| compound | system | method | remark | number of mobile carriers per dopant in the bands of the host |
|---|---|---|---|---|
| F-43m AlP host with oxygen incorporated at 1.56% of the phosphorus lattice positions (3.8×10²⁰ cm⁻³) | periodic dopant array, charge state q = 0, cell fixed to the undoped r2SCAN lattice, local symmetry 3m, no SOC | LAK on r²SCAN geometries | not checked against measurements; one dopant per cell can't show mixed charge states | 0.00 |
| Zn2SnO4 (P4122) with 12.5% Ge substitution for Zn (3.1×10²¹ cm⁻³) | neutral dopant in a periodic supercell, site coordinated by 4 O, undoped r2SCAN lattice parameters, site symmetry 2, without SOC | HSE06 on r²SCAN geometries | not checked against measurements; another form is close in energy, and other methods may prefer it; one dopant per cell can't show mixed charge states | 0.00 |